- a shorted capacitor of polar (Pca21) Hf0.5Zr0.5O2 (001) between NbN(110) electrodes, 8 cation planes thick, ordered alloy, rock-salt NbN strained to fit the film, abrupt single-domain model, polarization counted from cubic fluorite: r²SCAN+rVV10 (remark: not checked against measurements) ratio of the out-of-plane polarization in the middle of the film to that of the bulk 67 %
- t-BaTiO3(001) (space group P4mm) between Ir-terminated IrAl(001) electrodes in short circuit, 16 cation planes thick, ending in TiO2 below and BaO above, CsCl-type IrAl strained to fit the film, abrupt single-domain model, polarized away from the top interface: r²SCAN+rVV10 (remark: not checked against measurements; the electrode is strained by up to 6.2%; carriers spilled into the film in r2SCAN+rVV10, so barriers and fields reflect a pinned band edge, not the interface) ratio of the out-of-plane polarization in the middle of the film to that of the bulk 97 %
- a shorted capacitor of wurtzite Al0.67Sc0.33N (0001) between B-ended ZrB2(0001) electrodes, 8 cation planes thick, ordered alloy with zigzag chains of the rarer cation, AlB2-type ZrB2 strained to fit the film, abrupt single-domain model: r²SCAN+rVV10 (remark: not checked against measurements) ratio of the out-of-plane polarization in the middle of the film to that of the bulk 107 %
- a shorted capacitor of tetragonal (P4mm) BaTiO3 (001) between TiN(001) electrodes, 16 cation planes thick, ending in TiO2 below and BaO above, rock-salt TiN strained to fit the film, abrupt single-domain model, polarized toward the top interface: r²SCAN+rVV10 (remark: not checked against measurements; the electrode is strained by up to 6.1%; carriers spilled into the film in r2SCAN+rVV10, so barriers and fields reflect a pinned band edge, not the interface) ratio of the out-of-plane polarization in the middle of the film to that of the bulk 85 %
- short-circuited Mo(110)/Hf0.5Zr0.5O2(001)/Mo(110) capacitor with a polar Pca2_1 film, 8 cation planes thick, ordered alloy, bcc Mo strained to fit the film, abrupt single-domain model, polarization counted from cubic fluorite, with 1/2 O removed and 1/2 N added for each outermost cation at its top interface, polarized away from the top interface: r²SCAN+rVV10 (remark: not checked against measurements) ratio of the out-of-plane polarization in the middle of the film to that of the bulk 100 %
- short-circuited Al(111)/Hf0.5Zr0.5O2(001)/Al(111) capacitor with a polar Pca2_1 film, idealized single-domain stack with sharp interfaces, ordered alloy film of 8 cation planes, its in-plane lattice imposed on cubic close-packed Al, polarization taken as the change from cubic fluorite: r²SCAN+rVV10 (remark: not checked against measurements; the electrode is strained by up to 6.9%) ratio of the out-of-plane polarization in the middle of the film to that of the bulk 103 %
- a shorted capacitor of tetragonal (P4mm) PbTiO3 (001) between IrO2-ended SrIrO3(001) electrodes, 17 cation planes thick, ending in PbO, cubic perovskite SrIrO3 strained to fit the film, abrupt single-domain model: r²SCAN+rVV10 (remark: not checked against measurements; a band edge is near the Fermi level in r2SCAN+rVV10, so carriers may spill into the film) ratio of the out-of-plane polarization in the middle of the film to that of the bulk 82 %
- short-circuited RhAl(110)/HfO2(001)/RhAl(110) capacitor with a ferroelectric Pca2_1 film, 8 cation monolayers, single-domain state, abrupt contacts to CsCl-type RhAl strained onto the film, P defined relative to centrosymmetric cubic fluorite: r²SCAN+rVV10 (remark: not checked against measurements) ratio of the out-of-plane polarization in the middle of the film to that of the bulk 110 %